DFT results

cubic ZnRbF₃, biaxial ε∥ = +2%, (110) plane by HSE06@PBE => calculated Eg^dir 7.255 eV
tetragonal ordered AgGa₀.₅Al₀.₅S₂ (#82), biaxial ε∥ = +2.4%, (001) plane by r2SCANh+D4 => calculated Eg^dir 2.646 eV
orthorhombic InBAsP (#31) by GLLB-SC => calculated Eg^dir 0.598 eV
rutile TiO2 (P42/mnm) by GW (G0W0 from PBE) => calculated Eg^dir 3.206 eV [lab value: smallest direct gap = 3.2 eV (rutile)]
rhombohedral ordered Si₀.₅Ge₀.₅ (#166) by GW (G0W0 from PBEsol) => calculated Eg^dir 1.467 eV
aragonite-type PbCO₃ by PW91 => calculated Eg^dir 3.382 eV [lab value: band gap = 4.4 eV]
rhombohedral GaBP₂ (#160) by DFT-LDA => calculated Eg^dir 1.145 eV
tetragonal TiK₃F₇ (#127) by PW91+SOC => calculated Eg^dir 3.201 eV